formula & symmetry & functional & result \\
\hline
cubic Ag2TiIn & Fm-3m, cubic & r²SCAN & first-neighbor distance r(Ag–In) 2.87 Å; first-neighbor distance r(Ag–Ti) 2.87 Å \\
tetragonal Rb4Ag3F10 & I4/mmm, tetragonal & r²SCAN & first-neighbor distance r(Ag–F) 2.16 Å; first-neighbor distance r(Rb–F) 2.75 Å \\
monoclinic CaI2·2H2O & C2/m, monoclinic & r²SCAN+rVV10 & first-neighbor distance r(O–H) 0.97 Å; first-neighbor distance r(Ca–O) 2.30 Å; first-neighbor distance r(H–I) 2.60 Å \\
hexagonal Mg3Ni2Ir3B & P-62m, hexagonal & r²SCAN & first-neighbor distance r(Ir–B) 2.22 Å; first-neighbor distance r(Mg–Ni) 2.55 Å \\
cubic Cs2Pb2(CO3)3 & I213, cubic & r²SCAN & first-neighbor distance r(C–O) 1.28 Å; first-neighbor distance r(Pb–O) 2.52 Å; first-neighbor distance r(Cs–O) 3.05 Å \\
cubic Ti3ZnN & Pm-3m, cubic & r²SCAN & first-neighbor distance r(Ti–N) 2.04 Å; first-neighbor distance r(Ti–Zn) 2.89 Å \\
TlLu(CO3)2 & C2/c & r²SCAN & first-neighbor distance r(C–O) 1.28 Å; first-neighbor distance r(Lu–O) 2.18 Å; first-neighbor distance r(Tl–O) 2.77 Å \\
rhombohedral YSc2Mg9 & R-3m, rhombohedral & r²SCAN & Mg–Mg nearest-neighbor distance 2.89 Å; first-neighbor distance r(Sc–Mg) 3.37 Å; first-neighbor distance r(Y–Mg) 3.41 Å \\